Simulation summary

- Sc₅Ge₄Se₁₄ (C2/m, no. 12): r²SCAN+rVV10 shear modulus 15 GPa, Young modulus 39 GPa
- ordered CdTe₀.₅Se₀.₅ (R3m, no. 160): DFT-r2SCAN heat of formation -0.65 eV atom⁻¹